Computed values

| formula | symmetry | method | remark | alloy formation enthalpy from the R3m parent compounds TaSe2 and NbSe2 [meV per atom] |
|---|---|---|---|---|
| ordered Ta0.25Nb0.75Se2 | #160 | vdW-DF2 | doubtful: it includes the strain energy of another functional's geometry | -6.658 |